At the optB88-vdW//r2SCAN+rVV10 level, TiCl4 adsorbed on a full inhibitor layer of aniline (bound by aniline + OH* → C6H6N* + H2O; 2.7 per nm²) on amorphous TiO2 with 4.1 OH per nm² (1.46 nm² cell) (remark: not checked against measurements; one patch of a glass that a learned potential made) shows a ΔE$_{ads}$ for the molecularly adsorbed state (negative = stable) of -1.92 eV. At the r2SCAN+rVV10 level, MoF6 adsorbed on a full inhibitor layer of acetic acid (bound by AcOH → C2H3O2* + ½ H2; 5.6 per nm²) on clean (100)-oriented TiN surface (1.78 nm² surface unit cell) (remark: not checked against measurements; the adsorbed precursor is ionized, so this holds only at about one per cell) shows a ΔE$_{ads}$ for the molecularly adsorbed state (negative = stable) of -1.84 eV. At the r2SCAN+rVV10 level, HfCl4 adsorbed on a full inhibitor layer of (dimethylamino)trimethylsilane (bound by SiMe3(NMe2) + H* → SiC3H9* + C2H7N; 2.8 per nm²), less one molecule per cell, on amorphous SiO$_{2}$ surface with an OH density of 4.1 nm⁻² (1.45 nm² surface unit cell) (remark: not checked against measurements; one patch of a glass that a learned potential made; the slab has a lower form) shows a ΔE$_{ads}$ for the molecularly adsorbed state (negative = stable) of -0.91 eV. At the rev-vdW-DF2//r2SCAN+rVV10 level, diethylzinc adsorbed on a full inhibitor layer of aniline (bound by aniline → C6H6N* + ½ H2; 2.6 per nm²) on clean (110) facet of Mo (1.54 nm² surface unit cell) (remark: not checked against measurements; its electronic state is in doubt) shows a ΔE$_{ads}$ for the molecularly adsorbed state (negative = stable) of -0.53 eV. According to r2SCAN+rVV10, MoO2Cl2 adsorbed on a full inhibitor layer of acetylacetone (enol) (bound by Hacac → C5H7O2* + ½ H2; 2.5 per nm²) on clean (0001) facet of Ru (1.57 nm² surface unit cell) (remark: not checked against measurements) has a ΔE$_{ads}$ for the molecularly adsorbed state (negative = stable) of -1.20 eV. According to HSE06-D3(BJ)//r2SCAN+rVV10, tricarbonyl(trimethylenemethane)ruthenium adsorbed on a full inhibitor layer of acetylacetone (enol) (bound by Hacac + OH* → C5H7O2* + H2O; 2.8 per nm²), less one molecule per cell, on Cu$_{2}$O(100) surface bearing 5.6 bridging OH groups per nm², representing the native oxide of copper (1.43 nm² surface unit cell) (remark: not checked against measurements) has a ΔE$_{ads}$ for the molecularly adsorbed state (negative = stable) of -0.71 eV. At the r2SCAN+rVV10 level, HfCl4 adsorbed on a full inhibitor layer of methanesulfonic acid (bound by MeSO3H + NH2* → CH3SO3* + NH3; 3.4 per nm²), less one molecule per cell, on amorphous Si3N4 with 4.3 NH2 and 4.3 NH per nm² (1.16 nm² cell) (remark: not checked against measurements; a better pose may have been missed; one patch of a glass that a learned potential made; the slab has a lower form) shows a ΔE$_{ads}$ for the molecularly adsorbed state (negative = stable) of -1.19 eV. According to r2SCAN+rVV10, Mo(CO)6 adsorbed on a full inhibitor layer of trichloro(propyl)silane (bound by Si(nPr)Cl3 + H* → SiC3H7Cl2* + HCl; 2.7 per nm²), less one molecule per cell, on amorphous Al$_{2}$O$_{3}$ surface with an OH density of 7.2 nm⁻² (1.11 nm² surface unit cell) (remark: not checked against measurements; one patch of a glass that a learned potential made; the slab has a lower form) has a ΔE$_{ads}$ for the molecularly adsorbed state (negative = stable) of -0.82 eV.